First-principles data

| crystal | space group | functional | wavelength of the dip in R(λ) [nm] | dip reflectance [%] |
|---|---|---|---|---|
| ZrCuAl2 | P4/mmm | DFT-r2SCAN | 580 | 43 |
| orthorhombic Ga₃La₂Si | Fmmm | DFT-r2SCAN | 510 | 42 |